| formula | system | functional | remark | isotropic component of the tin-119 hyperfine tensor [MHz] | anisotropic part (A∥ − a)/2 of the ¹¹⁹Sn hyperfine interaction [MHz] |
|---|---|---|---|---|---|
| rutile tin(IV) oxide | Al_Sn, charge +1, spin 1, about C1 symmetry, nucleus: Sn with 6 O at 2.02 to 2.24 Å, 2.24 Å from the atom with the most spin | PBEsol on HSE06 geometries | not a gapped ground state in this method; the isotropic part lacks core polarization | 69.8 | 2.15 |